Calculated properties

At the r2SCAN ΔSCF level, a Ru atom (bonded to 9 Ru at 2.55 to 2.76 Å; in the electrode's outer plane) in a stack of pair of Ru(0001) electrodes separated by amorphous Al2O3 (remark: atoms' shifts narrowly missed their lab check; one small model of the interface; the stack has a lower, rebuilt form) shows a Ru 3d BE shift vs. RuO4(g) (solid from E_F, gas from E_vac) of -15.56 eV and a Ru 3d core-level shift relative to the mean binding energy inside the electrode of -0.43 eV.